Computed values

Calculations on the etch step (*Si)SiCl3 + H(g) → *Si• + SiHCl3(g) (H• breaking the last Si-Si back bond; once the site has reacted with 2 Cl2) on 2×1-reconstructed Si0.5Ge0.5(100) surface, one Cl per dimer atom (1.22 nm² cell) with r2SCAN+rVV10 (remark: includes the strain of a crowded layer; one random arrangement of the alloy) yield a ZPE correction to E_ads before reaction of 0.03 eV.
With r2SCAN+rVV10, we obtain for the reaction O-GaMe2* + H → O-GaMe(CH2)* + H2 (hydrogen abstraction by a radical; following O-H* + GaMe3 → O-GaMe2* + CH4; the grafted Ga is bonded to one O and one OH of the surface) on α-cristobalite SiO2(101) with 4.9 single silanols per nm² (1.63 nm² cell) (remark: no other adsorption site was searched) a change in zero-point energy upon adsorption, before any reaction of 0.01 eV.
Calculations on the reaction Si4H10(g) → Si2H5* + Si2H5* (dissociative adsorption) at two bonded surface atoms (bare Si and bare Si) on otherwise H-covered Si(110) (1.25 nm² cell) with r2SCAN+rVV10 yield a ZPE(adsorbed state before reaction) − ZPE(separated reactants) of -0.01 eV and a zero-point energy correction to the reaction energy from the separated reactants to the product of 0.04 eV.
With r2SCAN+rVV10, we obtain for the etch step (*N)2(*NH)Si(OH) + HCl(g) → (*N)2SiCl(OH)···*NH2 (HCl adding across the Si-N back bond (to *NH)) on (0001)-oriented β-Si3N4 covered by NH2 and NH species at respective areal densities of 6.0 and 6.0 per nm² (1.50 nm² cell) a ΔE_ZPE of adsorption into the pre-reaction state of 0.03 eV.
Calculations on the etch step *ZrF4 + HCl(g) → *ZrF4-Cl + H (on 1 O) (HCl splitting its H-Cl bond) on fluorinated monoclinic ZrO2(-111), with 18.0 F per nm² (at a site with one Zr that starts bonded to O at 1.97, O at 1.99, O at 2.24, F at 2.02, F at 2.07, F at 2.16 and F at 2.36 Å, 1.33 nm² cell) with r2SCAN+rVV10 (remark: the surface is metastable, as it has a lower form) yield a ΔE_ZPE of adsorption into the pre-reaction state of 0.06 eV.
With r2SCAN+rVV10, we obtain for the reaction O-H* + ZrCp(NMe2)3 → O-Zr(C5H5)(NMe2)2* + HNMe2 (first ligand exchange) on hydroxylated wurtzite ZnO(0001) (5.6 bridging OH nm⁻²) (1.08 nm² cell) (remark: the polar slab has an unscreened field) a ZPE(adsorbed state before reaction) − ZPE(separated reactants) of 0.05 eV.
With r2SCAN+rVV10, we obtain for the etch step *AlCl + HCl(g) → *AlCl-Cl + H (on 1 N) (HCl splitting its H-Cl bond; once the site has reacted with 1 HCl) on clean AlN(10-10) (0.93 nm² cell) a ΔE_ZPE of adsorption into the pre-reaction state of 0.03 eV.
Calculations on the reaction GeH4(g) → GeH3* + H* (dissociative adsorption; GeH3 goes to the C atom and H to the Si atom) at an atom of a step's edge and the lower terrace's nearest (bare Si and bare C) on otherwise H-covered 4H-SiC(000-1) with bilayer steps (2.62 nm² cell) with r2SCAN+rVV10 yield a ZPE(adsorbed state before reaction) − ZPE(separated reactants) of 0.02 eV and a zero-point energy correction to the reaction energy from the separated reactants to the product of 0.14 eV.